First-principles data

* Cs₂O [R3̄m, no. 166], -3% biaxial strain in the (0001) plane: GGA-PBE total energy per atom referenced to zero strain 6.265 meV atom⁻¹, average of the two in-plane principal stresses (tension taken as positive) -0.844 GPa
* TiZr₂Ba₃O₉ [P4/mmm, no. 123]: rigid-ion Morse (force field) minimum optical phonon frequency ω_min at the Γ point (imaginary modes negative) 82.54 cm⁻¹
* 4H-ZnS [P63mc], started as P63mc (form 2): r²SCAN ΔE_f -0.98 eV per atom; vs experiment: ZnS (sphalerite, F-43m): formation enthalpy = -1.068 eV/atom (298 K)
* tsumoite (BiTe), -1.2% biaxial strain in the (0001) plane: PBE+D3(BJ) out-of-plane strain normal to (0001) 1.349 %
* cooperite (PtS): GGA-PBEsol minimum optical phonon frequency ω_min at the Γ point (imaginary modes negative) 107.6 cm⁻¹
* Al₅GaN₆ [P31m, no. 157], +1% biaxial strain in the (11-20) plane: GGA-PBE volume 11.0 Å³/atom
* TiHfO₄ [I4̄m2, no. 119], -1.6% biaxial strain in the (001) plane: GGA-PBEsol (remark: doubtful) minimum optical phonon frequency ω_min at the Γ point (imaginary modes negative) 14.36 cm⁻¹
* NaCrO2 [C2/m]: GGA-PBEsol volume 10.0 Å³/atom
* Ge3Si5 [Cm], +3% biaxial strain in the (100) plane: GGA-PBEsol total energy per atom referenced to zero strain 20.33 meV atom⁻¹, average of the two in-plane principal stresses (tension taken as positive) 4.716 GPa
* Mg4SnSiO8 [F-43m]: GGA-PBE shear modulus (VRH average) 77.96 GPa, aggregate Young's modulus Y (VRH) 199.3 GPa, elastic constant C11 227.5 GPa, elastic constant C12 110.9 GPa, elastic constant C44 94.68 GPa
* Al₂NP [P3m1, no. 156], +1% biaxial strain in the (0001) plane: GGA-PBEsol volume 15.2 Å³/atom
* GeSnO₂ [P4/nmm, no. 129]: rev-vdW-DF2 electron effective mass 0.29 m_e